Crystal	Symmetry	System	Method	Remark	Result
MgMoN2	P6_3/mmc	La-on-Mo substitution, sublattice concentration 1/8	PBEsol	-	substitution energy 5.72 eV
Fe2PtAu	P4/mmm	-	PBEsol	-	volume 13.9 Å³ per atom
La4SnSb2	I-42d	Ga-on-Sn substitution, sublattice concentration 1/4	PBEsol	-	density of states within about 0.4 eV of the Fermi level 0.861 states/eV per atom
NbPd2	I4/mmm	-	r2SCAN+rVV10	-	volume 15.7 Å³ per atom
Cd5SSe2Te2	Cm	-	PBEsol+D3	doubtful: it includes the strain energy of another functional's geometry	formation energy -0.45 eV per atom
FeCo3Ga4	P4/mmm	-	BEEF-vdW	-	magnetic moment 0.23 μB per atom
Ti2Ir2Co2ZnGa	P-4m2	-	N12	-	density of states within about 0.4 eV of the Fermi level 0.485 states/eV per atom; spin polarisation near the Fermi level 37.65 %; largest spin moment on one atom 0.546 μB
Cu2CdSiS2Se2	Fmm2	-	r2SCAN+SOC	-	electron effective mass 0.17 electron masses